First-principles data

aqueous Si-Cl bond hydrolysis in the halogen-etched Si model cluster Si(SiH3)3-Cl (1 further explicit water, in pure water, direct path with no adduct) was studied in ωB97M-V/SMD//B3LYP-D4 (remark: this method missed its lab check), where its electronic energy of the reactant complex relative to the separated reactants equals -23.7 kJ/mol and its electronic energy of the product complex relative to the separated reactants equals 1.6 kJ/mol.

the aqueous oxidation of the Si(OH)F-Si back bond at an edge site of an H-capped Si10 cluster modelling silicon (100), by H2O2 with HF (microsolvated by 3 additional waters, 1 M etchant with its components preassociated, oxidation via a stepwise route) was studied in ωB97M-V/SMD//B3LYP-D4 (remark: this method missed its lab check), where its electronic energy of the reactant complex relative to the separated reactants equals -30.1 kJ/mol, its electronic energy of the first transition state relative to the separated reactants (Si-O forms and H transfer) equals -9.3 kJ/mol, its electronic energy of the intermediate relative to the separated reactants (adduct) equals -23.7 kJ/mol, its electronic energy of the second transition state relative to the separated reactants (Si-O forms, Si-Si breaks, O-O breaks and H transfer) equals 7.4 kJ/mol and its electronic energy of the product complex relative to the separated reactants equals -560.6 kJ/mol.

Si-Si bond cleavage in Si(OH)3-SiH2SiH3 (a cluster model of silicon) by F⁻ in aqueous solution (associative pathway, 3 additional explicit waters, etchant concentration 1 mol/L) was studied in ωB97M-V/SMD//B3LYP-D4 (remark: this method missed its lab check), where its electronic energy of the reactant complex relative to the separated reactants equals -61.6 kJ/mol, its electronic energy of the first transition state relative to the separated reactants (Si-F forms) equals -43.2 kJ/mol, its electronic energy of the first intermediate relative to the separated reactants (adduct) equals -57.5 kJ/mol, its electronic energy of the second transition state relative to the separated reactants (Si-Si breaks) equals -36.5 kJ/mol, its electronic energy of the second intermediate relative to the separated reactants (with the bond broken and a new group on the center) equals -60.8 kJ/mol and its electronic energy of the third transition state relative to the separated reactants (H transfer) equals -42.7 kJ/mol.

the aqueous oxidation of the Ge-Ge bond of GeH3-GeH3 (a cluster model of germanium) by H2O2 with NH3 (3 extra explicit H2O, preassociated etchant at 1 mol/L, concerted oxidation) was studied in ωB97M-V/SMD//B3LYP-D4 (remark: this method missed its lab check), where its electronic energy of the reactant complex relative to the separated reactants equals -24.7 kJ/mol, its electronic energy of the transition state relative to the separated reactants (2 Ge-O bonds form, Ge-Ge breaks and O-O breaks) equals 92.1 kJ/mol and its electronic energy of the product complex relative to the separated reactants equals -375.2 kJ/mol.

the aqueous In(OH)2(H2O)-PH2 + HF reaction (In–P cleavage, InP cluster model) (pathway with the entering group first bound to the metal, at 1 M etchant with 4 more explicit waters) was studied in ωB97M-V/SMD//B3LYP-D4 (remark: this method missed its lab check; includes the metal's uptake of water; the metal may hold too few waters), where its electronic energy of the reactant complex relative to the separated reactants equals -112.6 kJ/mol, its electronic energy of the first transition state relative to the separated reactants (H transfer) equals -21.1 kJ/mol, its electronic energy of the first intermediate relative to the separated reactants (with the bond whole and no new group other than water on the metal) equals -66.9 kJ/mol, its electronic energy of the second transition state relative to the separated reactants (In-F forms) equals -41.5 kJ/mol, its electronic energy of the second intermediate relative to the separated reactants (with the bond whole and a new group other than water on the metal) equals -76.8 kJ/mol and its electronic energy of the third transition state relative to the separated reactants (In-P breaks) equals -69.1 kJ/mol.

Within ωB97M-V/SMD//B3LYP-D4, the aqueous cleavage of the Si-Ge bond of SiH-Ge at a corner of a ten-atom cage cut from silicon and capped with H, as on a (111) face, with Si elsewhere (a cluster model of SiGe) by HF (associative pathway, 3 additional explicit waters, etchant concentration 1 mol/L) (remark: this method missed its lab check) is found to have an electronic energy of the reactant complex relative to the separated reactants of -22.1 kJ/mol, an electronic energy of the first transition state relative to the separated reactants (Si-F forms and H transfer) of 29.5 kJ/mol, an electronic energy of the first intermediate relative to the separated reactants (adduct) of 23.2 kJ/mol, an electronic energy of the second intermediate relative to the separated reactants (with the bond broken and a new group on the center) of 41.0 kJ/mol, an electronic energy of the third transition state relative to the separated reactants (H transfer) of 51.7 kJ/mol and an electronic energy of the product complex relative to the separated reactants of -46.1 kJ/mol.

the aqueous GeH(SiH3)2-OH + H3PO4 reaction (Ge–O cleavage, SiGe cluster model) (associative pathway, 3 additional explicit waters, etchant concentration 1 mol/L) was studied in ωB97M-V/SMD//B3LYP-D4 (remark: this method missed its lab check), where its electronic energy of the reactant complex relative to the separated reactants equals -44.3 kJ/mol, its electronic energy of the first transition state relative to the separated reactants (Ge-O forms and H transfer) equals -15.2 kJ/mol, its electronic energy of the intermediate relative to the separated reactants (adduct) equals -50.1 kJ/mol and its electronic energy of the product complex relative to the separated reactants equals -66.2 kJ/mol.

Within ωB97M-V/SMD//B3LYP-D4, the aqueous Al(OH)2(H2O)-PH2 + HCl reaction (Al–P cleavage, AlP cluster model) (pathway with the new ligand coordinating to the metal first, 3 additional explicit waters, preformed etchant complex at 1 mol/L) (remark: this method missed its lab check; includes the metal's uptake of water; the metal may hold too few waters) is found to have an electronic energy of the reactant complex relative to the separated reactants of -83.0 kJ/mol, an electronic energy of the first transition state relative to the separated reactants (Al-Cl forms) of -69.3 kJ/mol, an electronic energy of the first intermediate relative to the separated reactants (with the bond whole and a new group other than water on the metal) of -79.6 kJ/mol, an electronic energy of the second transition state relative to the separated reactants (H transfer) of -36.5 kJ/mol, an electronic energy of the second intermediate relative to the separated reactants (with the bond whole and a new group other than water on the metal) of -127.1 kJ/mol and an electronic energy of the third transition state relative to the separated reactants (Al-P breaks) of -128.5 kJ/mol.

Within ωB97M-V/SMD//B3LYP-D4, the cleavage of the Si–Si bond in the Si cluster model Si(OH)3-SiF3 by aqueous HF2⁻ (associative pathway, 3 additional explicit waters, etchant concentration 1 mol/L) (remark: this method missed its lab check) is found to have an electronic energy of the reactant complex relative to the separated reactants of -62.8 kJ/mol, an electronic energy of the first transition state relative to the separated reactants (Si-F forms) of -37.7 kJ/mol, an electronic energy of the first intermediate relative to the separated reactants (adduct) of -79.8 kJ/mol, an electronic energy of the second transition state relative to the separated reactants (Si-Si breaks) of -62.6 kJ/mol, an electronic energy of the second intermediate relative to the separated reactants (with the bond broken and a new group on the center) of -91.9 kJ/mol and an electronic energy of the third transition state relative to the separated reactants (Si-O forms and 2 H transfers) of -68.0 kJ/mol.

Within ωB97M-V/SMD//B3LYP-D4, the aqueous-phase reaction of Si(OH)3-OH with water that breaks the Si–O bond (1 extra explicit H2O, pure water, associative mechanism) (remark: this method missed its lab check) is found to have an electronic energy of the reactant complex relative to the separated reactants of -32.8 kJ/mol, an electronic energy of the first transition state relative to the separated reactants (Si-O forms) of 10.1 kJ/mol, an electronic energy of the intermediate relative to the separated reactants (adduct) of 8.2 kJ/mol, an electronic energy of the second transition state relative to the separated reactants (Si-O breaks and 2 H transfers) of 59.1 kJ/mol and an electronic energy of the product complex relative to the separated reactants of -32.6 kJ/mol.

Within ωB97M-V/SMD//B3LYP-D4, the aqueous cleavage of the Si-N bond of Si(OH)3-NHBH2 (a cluster model of SiBN) by HF with H3O⁺ (3 further explicit waters, etchant at 1 mol/L, its parts already together, associative path) (remark: this method missed its lab check) is found to have an electronic energy of the reactant complex relative to the separated reactants of -44.5 kJ/mol.

the aqueous reaction between the OH⁻ anion and Si(SiH3)3-H (a cluster analogue of silicon) that breaks the Si–H bond (no added explicit waters, c(etchant) = 1 mol dm⁻³, via an associative pathway) was studied in ωB97M-V/SMD//B3LYP-D4 (remark: this method missed its lab check; with so few waters the separated reactants lie too high, so the etchant seems too reactive), where its electronic energy of the reactant complex relative to the separated reactants equals -7.8 kJ/mol, its electronic energy of the intermediate relative to the separated reactants (adduct) equals -55.2 kJ/mol, its electronic energy of the second transition state relative to the separated reactants (Si-H breaks and H transfer) equals -3.1 kJ/mol and its electronic energy of the product complex relative to the separated reactants equals -82.0 kJ/mol.